Calculated properties

single layer of NbOI2-structured NbOClBr with Cl and Br alternating on the bridging sites and the metal atoms paired across Cl, antipolar arrangement with alternate cell rows inverted, constrained to the polar-phase lattice by DFT-LDA (remark: not checked against measurements) => relative energy vs. the polar state 0.1 meV per 8-atom cell
1L-TaOF2 in the NbOI2-type phase, second-lowest form kept from a search in a 2×1 cell, on the polar form's lattice, space group Pmmm by r2SCAN+rVV10 (remark: not checked against measurements; it has no polar well; only roughly relaxed, and may have returned to the polar or another known form) => relative energy vs. the polar state 0.0 meV per 8-atom cell, magnitude of the electrostatic potential step across it 0.00 V, distance between the top and bottom atomic planes 3.19 Å